AbbA BccB → AbbA CaaC sliding transition in GaSe-type Ga2SeTe bilayers with Te faces at the interface (Se-Ga-Ga-Te below, Te-Ga-Ga-Se above), bottom-up stacking notation, uppercase anions by rev-vdW-DF2 (remark: not checked against measurements; sensitive to the choice of valence shells) -> energy of a shear domain wall (Frenkel-Kontorova model) 0.686 eV/nm, energy of a tensile domain wall (Frenkel-Kontorova model) 1.096 eV/nm, width of a tensile domain wall (Frenkel-Kontorova model) 6.30 nm
silicon dangling bond back-bonded to three silicon atoms near the interface of Al2O3 with Si(001), 0.5 Å into the Si from interface 2, the lower (001) face of Si against Al2O3, total charge 0, reaction: Si-H + HF → Si-F + H2 by HISS (remark: one path at one site in one model; not checked against measurements) -> energy of the initial state relative to the neutral passivated site alone and HF in the gas -0.04 eV, energy of the transition state relative to the neutral passivated site alone and HF in the gas 1.48 eV, energy of the final state relative to the neutral passivated site alone and HF in the gas -0.60 eV, reaction energy from separated reactants to separated products -0.91 eV
the reaction MoCl5* → MoCl4* + Cl* on Si-terminated tetragonal MoSi2(112) precovered with 6.5 Cl per nm², 1.24 nm² cell by r2SCAN+rVV10//rev-vdW-DF2 (remark: the same calculation in rev-vdW-DF2 missed its lab check on clean surfaces' barriers; the surface itself rearranges; the layer rearranges into a higher form than its reference, and a lower one may exist; an adsorbed state may be short-lived; the barrier may be far too high, as the path may not begin at the reactant's lowest pose; the saddle has no imaginary mode on a rigid slab; may include a further rebuilding of the surface; the saddle is mainly another motion than the bond's breaking; further bonds break past the saddle) -> activation barrier from the adsorbed reactant 1.98 eV
clean Mo(110), one impact of a neutral 25 eV H atom, impacting along the normal, in-plane distances 0.87 Å from the uppermost Mo and 0.84 Å from an Mo 2.1 Å below the top, at 0 K by r2SCAN molecular dynamics (remark: the slab is thin for this impact; one trajectory, not a mean; leaves out the loss to the electrons, which may be larger) -> kinetic energy of the atoms that stay (at the run's end, after 57 fs) 24.82 eV, gain in potential energy (at the run's end, after 57 fs) -0.17 eV, energy carried off by the damping that stands for the surrounding solid (at the run's end, after 57 fs) 0.07 eV
H-terminated Si(001)-(2×1) except at the reaction site, reaction GaCl3(g) → GaCl2* + Cl* (dissociative adsorption) at the two atoms of one dimer (bare Si and bare Si), 2.36 nm² slab cell by r2SCAN+rVV10 -> zero-point correction to the adsorption energy before reaction 0.02 eV
Ti substituting for Si at the coincidence interface of C54 TiSi2(001) with N-terminated wurtzite AlN(000-1), one antisite atom per 0.79 nm², matched at 4:9 surface cells, rotated by 0.1°, AlN strained by 2.5% and 1.9%, with a the shortest axis and c the longest by RPBE (remark: the same calculation in r2SCAN missed its lab check; an idealized interface, with no sites tried inside the AlN; the conductor would break within itself first; the fracture surfaces are metastable) -> Rice-Wang change in the work of separation per antisite atom (negative if embrittling) (antisite atom on the TiSi2 fracture surface) 0.39 eV
slab model of the antipolar orthorhombic Pbca HfO2 (001) surface (free-standing, 6 cation layers), orientation indexed to a 10.0 × 5.2 × 5.0 Å cell, clean slab, 1 substitutional La at Hf sites with 1 interstitial H in each 52 Å² lateral cell, dopants in cation layer 1 from the surface by r2SCAN+rVV10 (remark: not checked against measurements) -> solution energy (taking up hexagonal La2O3 and H2O and giving off monoclinic HfO2) -2.399 eV per La, change on doping in the vacuum-level step (face near the dopants minus far face) -1.39 eV
Nb substituted for one Si atom 0.3 Å below the Si-terminated C49-TiSi2(021) surface, b the longest axis and a the shortest by r2SCAN+rVV10 on rescaled rev-vdW-DF2 geometries (remark: the same calculation in rev-vdW-DF2 missed its lab check on pure metals; the real surface would probably be partly covered by its own adatoms) -> substitution energy (Nb taken from solid Nb, Si returned to solid Si) 1.44 eV, segregation energy (from the like site 5.1 Å deep, negative if this site is favored) -0.78 eV
4H-SiC(0001) with a single hydrogen atom chemisorbed on each first-layer Si atom, etch step (*C)3Si• + HF(g) → (*C)3SiF + H(g) (the dangling bond taking F from HF), periodic slab with a lateral area of 0.98 nm² by RPBE//r2SCAN+rVV10 (remark: r2SCAN+rVV10 missed its lab check on barriers; a lower path may exist; on the hexagonally stacked one of this polytype's two terraces; semilocal DFT tends to lower or remove radicals' barriers) -> activation barrier (from the adsorbed state) 1.14 eV, transition-state energy (relative to the separated reactants) 1.07 eV, reverse barrier (from the adsorbed products) 1.01 eV
bare hexagonal La2O3(0001), reaction LaCl3(NH3)* + 3 H* (on O) → La vacancy holding 3 H + LaCl3(NH3)(g) at a top La atom (originally bonded to 6 O), 1.20 nm² cell by rev-vdW-DF2//r2SCAN+rVV10 (remark: not checked against measurements; a state may be metastable; the last uptake includes an O atom's return to its site) -> desorption energy of the etch product 4.13 eV
non-crystalline In–Ga–Zn oxide with [In]:[Ga]:[Zn] = 1:3:6, O atom (bonded to 2 Ga and 1 Zn; 3.56 Å from the defect) at an O vacancy holding two H (charge +2; as one H on metal and a hydroxyl; the missing O was bonded to 1 Ga and 3 Zn; nearest metals Ga at 1.6 Å, Zn at 2.1 Å, Zn at 2.1 Å, Zn at 2.6 Å and In at 3.4 Å) by r2SCAN (remark: not checked against measurements; a learned potential made the glass; without the cell's charged background, about 0.2 eV higher per unit of positive charge; with the core hole its sign may differ) -> initial-state O 1s binding-energy shift (relative to its element's mean in the defect-free film) 0.25 eV, initial-state O 1s binding-energy shift (relative to the same atom without the defect) 0.78 eV
amorphous In-Ga oxide (In:Ga = 2:1), In atom (bonded to 6 O; to 5 O without the defect; 2.58 Å from the defect) at interstitial H (charge +1; as a hydroxyl; nearest metals In at 2.6 Å, In at 2.6 Å, In at 2.8 Å, Ga at 2.8 Å and Ga at 3.0 Å) by LAK on r2SCAN geometries (remark: such values missed their lab check, which had only other elements; a learned potential made the glass) -> quadrupole coupling C_Q of ¹¹⁵In -290 MHz
clean Ru(0001), one impact of a neutral 25 eV Ar atom, normal incidence, impact line 1.49 Å from one top Ru atom and 1.54 Å from another top Ru atom, slab at 0 K by r2SCAN molecular dynamics (remark: one trajectory, not a mean) -> kinetic energy of the atoms that stay (at the run's end, after 360 fs) 3.32 eV, gain in potential energy (at the run's end, after 360 fs) 11.29 eV, energy carried off by the damping that stands for the surrounding solid (at the run's end, after 360 fs) 7.49 eV
Co (cobalt) in No. 194, uniaxial strain ⊥ (0001), zero transverse strain by PBEsol -> magnetic moment (per 2-atom cell, at 0% tensile strain) 3.14 μB, magnetic moment (per 2-atom cell, at 1.2% tensile strain) 3.17 μB, magnetic moment (per 2-atom cell, at 3% tensile strain) 3.2 μB, magnetic moment (per 2-atom cell, at 6% tensile strain) 3.27 μB, magnetic moment (per 2-atom cell, at 9% tensile strain) 3.32 μB
bixbyite indium(III) oxide in No. 206, vanadium interstitial, lowest-energy structure on the migration pathway by DD-r2SCAN (remark: the supercell may bias an open shell's anisotropy; not checked against measurements) -> lowest principal value of the elastic dipole (positive if it expands the crystal) (charge +3, Fermi level at the valence band top) 9.1 eV, middle principal value of the elastic dipole (positive if it expands the crystal) (charge +3, Fermi level at the valence band top) 11.3 eV, highest principal value of the elastic dipole (positive if it expands the crystal) (charge +3, Fermi level at the valence band top) 17.0 eV
regular Ge-Ge bond with added 2 H near the interface of GeO2 on Ge(001), d_int = 1.1 Å (in Ge, from interface #1) by r2SCAN (remark: one site in one model; not checked against measurements) -> passivation reaction energy (negative if exothermic) exchanging atoms with H2 molecules (Fermi level at mid-gap of Ge) 0.44 eV